Simulation summary

With PET-OMat-S (machine-learned potential), we obtain for trinickel aluminide (Pmmn, No. 59) a mean atomic volume of 11 Å3/atom.
Calculations on intermetallic CoNi₄Ag₃ (Cmmm, No. 65) with DFT (r2SCAN) yield a mean atomic volume of 13 Å3/atom.
With hybrid DFT (HSE06), we obtain for Hg₂Zn₂SSe₃ (Cm, No. 8) a mean atomic volume of 25 Å3/atom.
With DFT (PBEsol), we obtain for calcium palladium hydride (Ca₂PdH₄) (I4/mmm, No. 139) a mean atomic volume of 12 Å3/atom.
Calculations on Hg₂CdZn₂Se₂Te₃ (Cm, No. 8) with PET-OMAD-S (machine-learned potential) yield a mean atomic volume of 29 Å3/atom.
With PET-MAD-S 1.6 (machine-learned potential), we obtain for magnesium cadmium mercury telluride (Mg₂CdHg₂Te₅) (C222, No. 21) a mean atomic volume of 35 Å3/atom.
With DFT (r2SCAN), we obtain for titanium aluminum oxide (Ti₂AlO₅) (Cmcm, No. 63) a mean atomic volume of 11 Å3/atom.
Calculations on platinum zinc lead antimonide (Pt₃ZnPbSb) (Amm2, No. 38) with hybrid DFT (HSE06) yield a mean atomic volume of 20 Å3/atom.
Calculations on Ga₆Te₅Se (Cm, No. 8) with r2SCAN+D4 yield a mean atomic volume of 30 Å3/atom.
With hybrid DFT (HSE06), we obtain for NbMo3WAl (Cm) a mean atomic volume of 16 Å3/atom.
With PET-OMat-S (machine-learned potential), we obtain for Pd₄Ge₄SeS₃ (P1, No. 1) a mean atomic volume of 18 Å3/atom.
Calculations on intermetallic IrPt₈ (I4/mmm, No. 139) with DFT (PBEsol) yield a mean atomic volume of 15 Å3/atom.